Calculations on the etch step (*Si)2(*SiH)SiH + HCl(g) → (*Si)2SiHCl + *SiH2 (HCl breaking the Si-Si dimer bond; doped with P; P in place of a subsurface Si, two bonds from the site) on Si(100)-(2×1), with one H on each dimer atom (1.18 nm² cell) with r2SCAN+rVV10 (remark: this method missed its lab check on barriers; a state is metallic, and so sensitive to the k-mesh; for very heavy doping, and the dopant's effect is uncertain by about 0.1 eV) yield an E(TS) − E(adsorbed reactants) of 1.29 eV and an overall reaction barrier, taken as the greatest climb from any state to one after it of 1.29 eV. With r²SCAN, we obtain for O on C's site next to O on C's site in C (space group Fd-3m) (charge -1, Cs but nearly C2h symmetry, atom: the defect's O with the shorter distance to its nearest C, with 2 C as neighbours) an Einstein frequency along the stiffest axis (all other atoms fixed) of 931 1/cm, a middle principal Einstein frequency of the atom with the rest of the lattice held fixed of 767 1/cm and an Einstein-oscillator wavenumber ν̃_E for one atom vibrating along its axis of smallest force constant in an otherwise rigid lattice of 402 1/cm. Calculations on (100) cleavage through a layer of substitutional Se on Cu sites in copper (space group Fm-3m) (1 Se per 4 primitive in-plane unit cells (planar density 3.92 × 10¹⁴ cm⁻²), electrically neutral cell, fracture plane between layers initially 1.79 Å apart) with r²SCAN (remark: not checked against measurements) yield an ideal work of separation to form two relaxed surfaces of 2.31 J/m². With HISS, we obtain for V_O + F near the interface of a-Al2O3 on bixbyite In2O3(001) (0.0 Å into the a-Al2O3 from interface 2) (remark: one site in one model; shallow levels aren't counted) a stable charge state across the band gap of bixbyite In2O3 of 1 e. With ωB97X-D3(BJ), we obtain for the transition state for the abstraction channel leading to Al(CH3CH)(C2H5)2 + CHF3 in the gas-phase reaction of Al(C2H5)3 with CF3 (on the S = 1/2 spin surface) a length of the breaking C–H bond of 1.25 Å, a breaking-bond C-H MBO of 0.60, a length of the developing carbon–hydrogen bond of 1.50 Å and a MBO of the forming C–H bond of 0.37. Calculations on the scandium–lithium complex (Sc_Hf–Li_i) in m-hafnium dioxide (most favourable atomic arrangement for each defect charge) with HSE (remark: the supercell may bias an open shell's anisotropy; not checked against measurements) yield a P_min (q = +1, EF at VBM), lowest principal value of the elastic dipole tensor Pij (P > 0 for expansion) of -3.1 eV, a second-largest principal value of the elastic dipole tensor Pij at q = +1 with the Fermi level at the valence band edge (positive sign for expansion) of 1.0 eV and a highest elastic dipole principal value for the defect with charge +1, Fermi level at the top of the valence band (expansion positive) of 8.7 eV. With ωB97M-V/SMD//B3LYP-D4, we obtain for hydrolytic cleavage of the silicon–oxygen bond of the SiO2 model compound Si(OSiH3)2F-OSiH3 facilitated by aqueous H3PO4 (extra explicit waters: 3, etchant: 1 M, mechanism: associative) (remark: this method missed its lab check) an electronic energy of the adduct (third intermediate) referenced to the infinitely separated reactants of -14.9 kJ mol⁻¹. With LAK on r2SCAN geometries, we obtain for an O atom (bonded to 1 In, 1 Ga and 1 Zn; 2.97 Å from the defect) at an O vacancy with one H 2.8 Å away (charge -1; as H on metal; the missing O was bonded to 2 Ga and 2 Zn; the metals nearest to the vacant site are Ga at 1.5 Å, Ga at 1.6 Å, Zn at 2.5 Å, Zn at 2.8 Å and Ga at 3.6 Å) in InGaZnO4 (amorphous, low density, 5.24 g/cm³) (remark: such values missed their lab check; a learned potential made the glass; metals trap two of the electrons, and in HSE06 such forms are almost never as stable as charge +1) a C_Q(¹⁷O) of 4.12 MHz. Calculations on the reaction Ir(CH2CHCH2)3* → Ir(CH2CHCH2)2(CH2CHCH)* + H* on Ir(111) precovered with 1.9 CH2CHCH2 per nm² (1.61 nm² cell) with rev-vdW-DF2 (remark: this method missed its lab check on clean surfaces' barriers) yield a forward barrier Ea,fwd, referenced to the adsorbed reactant of 0.73 eV. With r²SCAN, we obtain for an O atom (bonded to 1 In and 2 Ga; to 2 In and 2 Ga without the defect; 3.41 Å from the defect) at interstitial H (charge -1; as a hydroxyl; nearest metals In at 2.5 Å, In at 2.5 Å, In at 2.5 Å, Ga at 2.9 Å and Ga at 3.1 Å) in amorphous oxide of In and Ga in the atomic ratio 1:2 (remark: not checked against measurements; a learned potential made the glass; metals trap two of the electrons, and in HSE06 such forms are almost never as stable as charge +1; includes a lasting rearrangement of the glass; without the cell's charged background, about 0.2 eV higher per unit of positive charge; with the core hole its sign may differ) an initial-state O 1s core-level shift (CLS) from the mean O binding energy in the defect-free film of 0.27 eV and an O 1s binding energy shift without final-state effects, relative to the same atom in the absence of the defect of -0.11 eV. With r2SCAN+rVV10, we obtain for a free-standing (-201) film of 6 cation layers cut from θ (C2/m) Al2O3 (indexed on a 11.8 × 2.9 × 5.6 Å cell, 2×1 cell, with 2 H2O taken up on each face per 41 Å² cell) (remark: this method missed its lab check) an E_surf (mean of both faces, relative to the crystal and free H2O at 0 K) of 0.03 J/m² and a ΔE per adsorbed H2O with respect to the clean film (negative when adsorption is favored) of -2.047 eV. Calculations on the lanthanum–titanium complex (La_Hf–Ti_Hf) in hafnon (hafnium orthosilicate) (charge -1, atom: O with 1 Si at 1.58 Å, 1 Hf at 1.98 Å and 1 Ti at 2.69 Å, 2.7 Å from the defect) with r²SCAN yield an O Bader charge q (ground state) of -1.47 e and an O Bader charge variation ΔQ with respect to the perfect lattice of 0.01 e.